compound, space group, theory, nearest-neighbour Ag–Zn distance [Å], nearest-neighbour Ag–Ga distance [Å]
Ag-Zn-Ga compound Ag8Zn2Ga, C2/m, r2SCAN, 2.73, 2.77